DFT results

| formula | system | method | remark | result |
|---|---|---|---|---|
| MFM capacitor at V = 0 (film: Pca21 Hf₀.₅Zr₀.₅O₂ (001), both electrodes: W (110)) | 8 cation planes thick, ordered alloy, bcc W strained to fit the film, abrupt single-domain model, polarization counted from cubic fluorite, with Ti in place of all the outermost cations at its top interface, polarized away from the top interface | PBEsol on r2SCAN+rVV10 geometries | not checked against measurements | shift of the top interface's electron barrier from the stoichiometric interface's 0.17 eV |
| H at the Cu(111)/Ta-terminated rock-salt TaN(111) coincidence interface | minimum-energy interstitial site, 1 solute atom/0.72 nm², supercell matching 13:9 surface cells, rotation θ = 13.9°, ε(TaN) = -2.3%, -2.3% | r²SCAN | not checked against measurements; an idealized interface, with no sites tried inside the TaN; the partner has distorted | segregation energy from an interstitial site in bulk Cu (negative if bound) -0.63 eV |